DFT results

Task: estimate the r2SCAN+rVV10 shifted to the HSE06 gap result for C9H15N5O3 (P-1).
Answer: refractive index at 589 nm (at 31° from a) 1.53, refractive index at 589 nm (at 22° from b) 1.80 and refractive index at 589 nm (at 43° from c) 2.09

Q: What does r2SCAN+U+rVV10 shifted to the HSE06 gap give for Fe7Sb10O18Br8 (P-1)?
A: The refractive index at 589 nm (at 26° from c) is 2.16, the refractive index at 589 nm (at 56° from b) is 2.23 and the refractive index at 589 nm (at 38° from b) is 2.30.

Q: What does r2SCAN shifted to the HSE06 gap give for Ga2O3 (R3m)?
A: The refractive index at 589 nm (across c) is 1.96 and the refractive index at 589 nm (along c) is 1.91.
In experiments on Ga2O3 (C2/m), the refractive index is 1.88 (single crystal, at 980 nm, higher of two values) and the refractive index is 1.93.

Task: estimate the r2SCAN+rVV10 shifted to the HSE06 gap result for CsBaVS4 (P21/m).
Answer: refractive index at 589 nm (at 35° from c) 2.38, refractive index at 589 nm (along b) 2.54 and refractive index at 589 nm (at 15° from a) 2.56

Q: What does r2SCAN+rVV10 shifted to the HSE06 gap give for C13H13FO4S (P-1)?
A: The refractive index at 589 nm (at 51° from b) is 1.58, the refractive index at 589 nm (at 29° from c) is 1.79 and the refractive index at 589 nm (at 27° from a) is 1.87.

Q: What does r2SCAN shifted to the HSE06 gap give for Sr2LaNbO6 (P21/c)?
A: The refractive index at 589 nm (nearly perpendicular to the ab plane) is 2.05, the refractive index at 589 nm (at 6° from a) is 2.07 and the refractive index at 589 nm (along b) is 2.07.

Q: What does r2SCAN+rVV10 shifted to the HSE06 gap give for C11H10O3 (P21)?
A: The refractive index at 589 nm (along b) is 1.57, the refractive index at 589 nm (at 27° from a) is 1.87 and the refractive index at 589 nm (at 18° from c) is 2.59.

Q: What does r2SCAN+rVV10 shifted to the HSE06 gap give for P (P-3m1)?
A: The refractive index at 589 nm (across c) is 3.54 and the refractive index at 589 nm (along c) is 2.75.
When P (phase not stated) is measured, the refractive index is 3.2 (at 589 nm, along c, uniaxial form, second listing). When P (tetragonal red (red P-IV)) is measured, the refractive index is 2.72 (single crystal, in the basal plane).

Task: estimate the r2SCAN+rVV10 shifted to the HSE06 gap result for Pb2SnCl8 (C2/m).
Answer: refractive index at 589 nm (at 33° from c) 2.08, refractive index at 589 nm (along b) 2.09 and refractive index at 589 nm (at 14° from a) 2.14

Q: What does r2SCAN shifted to the HSE06 gap give for K2Ir(IO3)6 (R-3)?
A: The refractive index at 589 nm (across c) is 2.18 and the refractive index at 589 nm (along c) is 2.16.

Task: estimate the r2SCAN+rVV10 shifted to the HSE06 gap result for RbCdInCl6 (P312).
Answer: refractive index at 589 nm (across c) 1.72 and refractive index at 589 nm (along c) 1.71

Q: What does r2SCAN shifted to the HSE06 gap give for Ba2CeO4 (I4/mmm)?
A: The refractive index at 589 nm (across c) is 1.98 and the refractive index at 589 nm (along c) is 2.05.

Q: What does r2SCAN+rVV10 shifted to the HSE06 gap give for Cs5AcO4 (C2/m)?
A: The refractive index at 589 nm (nearly perpendicular to the bc plane) is 1.98, the refractive index at 589 nm (along b) is 2.11 and the refractive index at 589 nm (at 6° from c) is 2.12.

Task: estimate the r2SCAN shifted to the HSE06 gap result for KGaSiO4 (P31c).
Answer: refractive index at 589 nm (across c) 1.58 and refractive index at 589 nm (along c) 1.57
As measured, KGaSiO4 (phase not stated) has a refractive index of 1.569 (at 589 nm, middle principal value) and a refractive index of 1.579 (at 589 nm, greatest principal value).

Task: estimate the r2SCAN shifted to the HSE06 gap result for La3CuO6 (Cmc21).
Answer: refractive index at 589 nm (along a) 2.23, refractive index at 589 nm (along b) 2.23 and refractive index at 589 nm (along c) 2.42

Task: estimate the r2SCAN+rVV10 shifted to the HSE06 gap result for KPbTbBr6 (P-31c).
Answer: refractive index at 589 nm (across c) 1.96 and refractive index at 589 nm (along c) 1.90